a single Mo adatom on one layer of pseudomorphic Pt on Ru(0001) by transition-state theory on RPBE with r2SCAN+rVV10's prefactor (remark: not checked against measurements; the added element's arrangement is assumed) → hopping rate per path in the easiest direction at 25 °C 8.1e+09 s⁻¹, hopping rate per path in the easiest direction at 100 °C 2.4e+10 s⁻¹, hopping rate per path in the easiest direction at 250 °C 8.4e+10 s⁻¹
tantalum adatom on cobalt (0001) by transition-state theory on r2SCAN+rVV10 with RPBE's prefactor (remark: this method missed its lab check on barriers) → hopping rate per path in the easiest direction at 25 °C 2e+08 s⁻¹, hopping rate per path in the easiest direction at 100 °C 1.3e+09 s⁻¹, hopping rate per path in the easiest direction at 250 °C 1.1e+10 s⁻¹, hopping rate per path in the easiest direction at 400 °C 3.5e+10 s⁻¹
a single Ru adatom on Ta(110) with Mo in a quarter of its top layer by transition-state theory on PBEsol with r2SCAN+rVV10's prefactor (remark: not checked against measurements; the added element's arrangement is assumed) → hopping rate per path in the easiest direction at 25 °C 0.0064 s⁻¹, hopping rate per path in the easiest direction at 100 °C 5.1 s⁻¹, hopping rate per path in the easiest direction at 250 °C 10000 s⁻¹, hopping rate per path in the easiest direction at 400 °C 700000 s⁻¹
single P adatom on 1L-MoS2 by transition-state theory on r2SCAN+rVV10 (remark: this method missed its lab check on barriers) → hopping rate per path in the easiest direction at 25 °C 43 s⁻¹, hopping rate per path in the easiest direction at 100 °C 4900 s⁻¹, hopping rate per path in the easiest direction at 250 °C 1.1e+06 s⁻¹, hopping rate per path in the easiest direction at 400 °C 2.2e+07 s⁻¹
a single Mo adatom on Cu(111) with Ge in a quarter of its top layer by transition-state theory on PBEsol with r2SCAN+rVV10's prefactor (remark: not checked against measurements; the added element's arrangement is assumed) → hopping rate per path in the easiest direction at 25 °C 3.1e+10 s⁻¹, hopping rate per path in the easiest direction at 100 °C 7.2e+10 s⁻¹
single Ta atom adsorbed on clean TaC(100) by transition-state theory on rev-vdW-DF2 with r2SCAN+rVV10's prefactor (remark: the same calculation in r2SCAN+rVV10 missed its lab check on barriers) → hopping rate per path in the easiest direction at 25 °C 8.6e+08 s⁻¹, hopping rate per path in the easiest direction at 100 °C 3.7e+09 s⁻¹, hopping rate per path in the easiest direction at 250 °C 1.9e+10 s⁻¹, hopping rate per path in the easiest direction at 400 °C 4.7e+10 s⁻¹
a single Mo adatom on Rh(111) under 3% of biaxial compression by transition-state theory on RPBE with PBEsol's prefactor (remark: not checked against measurements) → hopping rate per path in the easiest direction at 25 °C 4.2e+06 s⁻¹, hopping rate per path in the easiest direction at 100 °C 6.5e+07 s⁻¹, hopping rate per path in the easiest direction at 250 °C 1.5e+09 s⁻¹, hopping rate per path in the easiest direction at 400 °C 8.4e+09 s⁻¹
single Mn atom adsorbed on clean TiN(100) by transition-state theory on rev-vdW-DF2 with r2SCAN+rVV10's prefactor (remark: the same calculation in r2SCAN+rVV10 missed its lab check on barriers) → hopping rate per path in the easiest direction at 25 °C 5.6e+07 s⁻¹, hopping rate per path in the easiest direction at 100 °C 4.4e+08 s⁻¹, hopping rate per path in the easiest direction at 250 °C 4.6e+09 s⁻¹, hopping rate per path in the easiest direction at 400 °C 1.7e+10 s⁻¹
lone Ir adatom on 3% biaxially compressed W(110) by transition-state theory on PBEsol with r2SCAN+rVV10's prefactor (remark: not checked against measurements) → hopping rate per path in the easiest direction at 25 °C 8.9e-05 s⁻¹, hopping rate per path in the easiest direction at 100 °C 0.16 s⁻¹, hopping rate per path in the easiest direction at 250 °C 800 s⁻¹, hopping rate per path in the easiest direction at 400 °C 91000 s⁻¹
silicon adatom on molybdenum (110) by transition-state theory on RPBE with r2SCAN+rVV10's prefactor (remark: the same calculation in r2SCAN+rVV10 missed its lab check on barriers) → hopping rate per path in the easiest direction at 25 °C 8.1 s⁻¹, hopping rate per path in the easiest direction at 100 °C 1900 s⁻¹, hopping rate per path in the easiest direction at 250 °C 940000 s⁻¹, hopping rate per path in the easiest direction at 400 °C 2.9e+07 s⁻¹
one Ag adatom on H/Si(100)-(2×1) with H–Si–Si–H dimers by transition-state theory on rev-vdW-DF2 with r2SCAN+rVV10's prefactor (remark: the same calculation in r2SCAN+rVV10 missed its lab check on barriers; it lies within the top layers, so is no ordinary adatom; only a scale, as the barrier is under 3 kT) → hopping rate per path in the easiest direction at 100 °C 6.5e+10 s⁻¹, hopping rate per path in the easiest direction at 250 °C 1.4e+11 s⁻¹, hopping rate per path in the easiest direction at 400 °C 2.1e+11 s⁻¹
rhodium adatom on iridium (100) by transition-state theory on PBEsol with r2SCAN+rVV10's prefactor (remark: the same calculation in r2SCAN+rVV10 missed its lab check on barriers) → hopping rate per path in the easiest direction at 25 °C 1e-06 s⁻¹, hopping rate per path in the easiest direction at 100 °C 0.0052 s⁻¹, hopping rate per path in the easiest direction at 250 °C 88 s⁻¹, hopping rate per path in the easiest direction at 400 °C 19000 s⁻¹
a single Au adatom on bare NiSi(010), in the setting Pnma, whose b is the shortest axis by transition-state theory on rev-vdW-DF2 with r2SCAN+rVV10's prefactor (remark: the same calculation in r2SCAN+rVV10 missed its lab check on barriers; the thin slab distorts; the surface is metastable, as it has a lower form) → hopping rate per path in the easiest direction at 25 °C 5.4e+09 s⁻¹, hopping rate per path in the easiest direction at 100 °C 1.7e+10 s⁻¹, hopping rate per path in the easiest direction at 250 °C 6.2e+10 s⁻¹
a single O adatom on graphene by transition-state theory on r2SCAN+rVV10 (remark: this method missed its lab check on barriers) → hopping rate per path in the easiest direction at 25 °C 0.95 s⁻¹, hopping rate per path in the easiest direction at 100 °C 530 s⁻¹, hopping rate per path in the easiest direction at 250 °C 740000 s⁻¹, hopping rate per path in the easiest direction at 400 °C 4.2e+07 s⁻¹